Simulation summary

TiPdNiAl intermetallic [F-43m] was studied in DFT-r2SCAN, where its V/N equals 13.8 Å³/atom.

Within DFT-HSE06, Pt5InGa intermetallic [P4/mmm] is found to have a computed bandgap energy of 0.00 eV.

AuAg2Zn intermetallic [P4/mmm] (at the lattice parameters of AuCu2Zn) was studied in DFT-r2SCAN, where its phonon-limited basal-plane resistivity at 300 K equals 2.978 uOhm cm, its c-axis resistivity due to electron-phonon scattering at 300 K equals 3.728 uOhm cm, its electron-phonon coupling parameter equals 0.207 and its conduction-electron mean free path at 300 K equals 27.80 nm.

Within MACE-MPA-0 (machine-learned potential), LaCoNiAs2 (lanthanum cobalt nickel arsenide) [I-4m2] (-3% [001] uniaxial strain, lateral dimensions fixed) is found to have a strain energy of 6.406 meV atom⁻¹ and a uniaxial stress σ (positive in tension) of -4.411 GPa.

Within DFT-r2SCAN, ordered MoGe0.5Si1.5 [Amm2] (remark: without LO-TO splitting) is found to have a highest-frequency Γ mode without LO–TO splitting of 412 cm^-1.

Ba2AgCuS4 (barium silver copper sulfide) [C2/m] (at the lattice parameters of Sr2AgCuS4) was studied in DFT-HSE06 (remark: without LO-TO splitting), where its highest-frequency Γ mode without LO–TO splitting equals 362 cm^-1.

Within optPBE-vdW, antiperovskite Ca3SnO [Pm-3m] (biaxially strained by +2.25% in the (110) plane) (remark: without LO-TO splitting) is found to have a highest-frequency Γ mode without LO–TO splitting of 282 cm^-1.

Within DFT-PBEsol, Ni4In5Sn3 intermetallic [P-43m] is found to have a formation enthalpy of -0.21 eV/atom.

Within bond-order (force field), ordered CdSe0.25Te0.75 [Pm] is found to have a lowest ω_opt(Γ) (< 0 if imaginary) of 49.83 cm^-1.

Within AM05, SrYAgS2Se [Cmcm] (remark: doubtful: it includes the strain energy of another functional's geometry) is found to have a formation enthalpy of -1.62 eV/atom.

Within DFT (LDA), CaMgZn2Al [I-4m2] is found to have a lowest ω_opt(Γ) (< 0 if imaginary) of 113.7 cm^-1.

FrCsBaSrF6 [F-43m] was studied in MS1, where its effective mass of electrons equals 0.46 m₀.